SiC in P6_3mc, hexagonal, N on C's site at the Si core of the Frank partial of vacancy type, 4H polytype, b = 1/4[0001], u = ⟨11-20⟩, stacking-fault plane (0001), lowest-energy core model found, linear defect density 1 per 12.3 Å by HSE06 on r²SCAN geometries (remark: the same calculation in r2SCAN missed its lab check in Si) → binding energy to the dislocation in charge state +1 (positive = attractive) 0.39 eV
Si in Fd-3m, cubic, Re on Si's site at the 90° Shockley partial, Burgers vector 1/6⟨112⟩, line along ⟨110⟩, glide plane (111), core structure: glide set, with the single-period reconstruction, one defect per 15.4 Å of line by dielectric-dependent r²SCAN hybrid on r²SCAN geometries (remark: the same calculation in r2SCAN missed its lab check) → binding energy to the dislocation in charge state -1 (positive = attractive) 1.15 eV
InP in F-43m, cubic, interstitial H at the P core of the 30° Shockley partial, Burgers vector 1/6⟨112⟩, line along ⟨110⟩, glide plane (111), core structure: glide set, with its core atoms paired along the line, one defect per 16.7 Å of line by r2SCAN (remark: this method missed its lab check in Si; includes the potential of a charged line, which depends on the cell) → binding energy to the dislocation (positive = attractive) for a mid-gap Fermi level, charge state -1 at the core and +1 in the bulk 0.91 eV, binding energy to the dislocation in charge state +1 (positive = attractive) 0.27 eV, binding energy to the dislocation in charge state -1 (positive = attractive) 1.95 eV
GaAs in F-43m, cubic, Si on As's site at the Ga core of the Lomer edge dislocation, Burgers vector 1/2⟨110⟩, line along ⟨110⟩, glide plane (001), core structure: 5/7 ring, one defect per 16.0 Å of line by HSE06 on r²SCAN geometries (remark: the same calculation in r2SCAN missed its lab check in Si; may be much too strong, as the cell's other dislocations add to the shear; includes the potential of a charged line, which depends on the cell; the crystal between the cell's cores is strongly sheared) → binding energy to the dislocation in charge state -1 (positive = attractive) 0.14 eV
AlN in P6_3mc, hexagonal, P on N's site at the threading edge (a-type) dislocation, Burgers vector 1/3⟨11-20⟩, line along [0001], glide plane (1-100), core structure: 4 ring, one defect per 10.0 Å of line by HSE06 on r²SCAN geometries (remark: the same calculation in r2SCAN missed its lab check in Si; the clean core has a lower form, which was corrected for; the core shifts or is rebuilt, so it depends on the defects' spacing) → segregation energy to the dislocation with EF at VBM + 0.5 eV, sign chosen so that positive means attraction 5.89 eV, segregation energy to the dislocation with EF at VBM + 3.72 eV, sign chosen so that positive means attraction 3.83 eV
AlAs in F-43m, cubic, C on As's site at the Al core of the 30° Shockley partial, Burgers vector 1/6⟨112⟩, line along ⟨110⟩, glide plane (111), core structure: glide set, with its core atoms paired along the line, one defect per 16.1 Å of line by r2SCAN (remark: this method missed its lab check in Si; includes the potential of a charged line, which depends on the cell) → segregation energy to the dislocation with EF at VBM + 0.69 eV, sign chosen so that positive means attraction 0.99 eV, segregation energy to the dislocation with EF at VBM + 1.4 eV, sign chosen so that positive means attraction 0.15 eV
GaP in F-43m, cubic, C on P's site at the Ga core of the 30° Shockley partial, Burgers vector 1/6⟨112⟩, line along ⟨110⟩, glide plane (111), core structure: glide set, with its core atoms paired along the line, one defect per 15.4 Å of line by r2SCAN (remark: this method missed its lab check in Si; only the best place tried, as it's hardly bound or is repelled; includes the potential of a charged line, which depends on the cell) → binding energy to the dislocation (positive = attractive) for a mid-gap Fermi level, charge state +1 at the core and -1 in the bulk -0.13 eV
Ge in Fd-3m, cubic, interstitial Pd at the 30° Shockley partial, Burgers vector 1/6⟨112⟩, line along ⟨110⟩, glide plane (111), core structure: glide set, with its core atoms paired along the line, one defect per 16.1 Å of line by HSE06 on r²SCAN geometries (remark: the same calculation in r2SCAN missed its lab check in Si; an electronic state is unsure) → binding energy to the dislocation in charge state 0 (positive = attractive) 0.74 eV
GaN in P6_3mc, hexagonal, Co on Ga's site at the threading edge (a-type) dislocation, Burgers vector 1/3⟨11-20⟩, line along [0001], glide plane (1-100), core structure: 5/7 ring, one defect per 10.4 Å of line by HSE06 on r²SCAN geometries (remark: the same calculation in r2SCAN missed its lab check in Si) → segregation energy to the dislocation with EF at VBM + 1.6 eV, sign chosen so that positive means attraction 1.79 eV, segregation energy to the dislocation with EF at VBM + 2.8 eV, sign chosen so that positive means attraction 0.55 eV
Au in Fm-3m, cubic, interstitial B at the 1/2⟨110⟩ 60° dislocation, dislocation with b = 1/2⟨110⟩ lying along ⟨110⟩ in the (111) slip plane, defect–image distance 8.7 Å along the line by RPBE on PBEsol geometries (remark: the same calculation in r2SCAN missed its lab check in other metals) → dislocation binding energy Eb (Eb > 0 means attraction) 0.31 eV
BAs in F-43m, cubic, O on As's site at the B core of the 30° Shockley partial, Burgers vector 1/6⟨112⟩, line along ⟨110⟩, glide plane (111), core structure: glide set, with its core atoms paired along the line, one defect per 13.5 Å of line by HSE06 on r²SCAN geometries (remark: the same calculation in r2SCAN missed its lab check in Si; an electronic state is unsure) → segregation energy to the dislocation with EF at VBM + 0.12 eV, sign chosen so that positive means attraction 1.86 eV, segregation energy to the dislocation with EF at VBM + 1.16 eV, sign chosen so that positive means attraction 1.70 eV
C in Fd-3m, Al on C's site at the 90° Shockley partial, Burgers vector 1/6⟨112⟩, line along ⟨110⟩, glide plane (111), core structure: glide set, with the double-period reconstruction, one defect per 10.1 Å of line by HSE06 on r²SCAN geometries (remark: the same calculation in r2SCAN missed its lab check in Si) → segregation energy to the dislocation with EF at VBM + 0.01 eV, sign chosen so that positive means attraction 3.55 eV, segregation energy to the dislocation with EF at VBM + 4.81 eV, sign chosen so that positive means attraction 3.51 eV
ZnO in P6_3mc, hexagonal, interstitial Na at the threading mixed (a+c) dislocation, b = (1/3)⟨11-23⟩, u = [0001], gliding on (1-100), lowest-energy core of those found, linear defect density 1/(10.4 Å) by r2SCAN (remark: this method missed its lab check in Si; may not be converged with the cell's size) → binding energy to the dislocation in charge state +1 (positive = attractive) 1.40 eV
W in Im-3m, Os on W's site at the 1/2⟨111⟩ 71° mixed dislocation, Burgers vector 1/2⟨111⟩, line along ⟨111⟩, glide plane (110), one defect per 8.2 Å of line by PBEsol (remark: the same calculation in r2SCAN missed its lab check) → dislocation binding energy Eb (Eb > 0 means attraction) 0.98 eV
GaSb in F-43m, cubic, Si on Sb's site at the Ga core of the 30° Shockley partial, Burgers vector 1/6⟨112⟩, line along ⟨110⟩, glide plane (111), core structure: glide set, with its core atoms paired along the line, one defect per 17.3 Å of line by r2SCAN (remark: this method missed its lab check in Si; includes the potential of a charged line, which depends on the cell) → segregation energy to the dislocation with EF at VBM + 0.09 eV, sign chosen so that positive means attraction -0.01 eV, segregation energy to the dislocation with EF at VBM + 0.36 eV, sign chosen so that positive means attraction -0.01 eV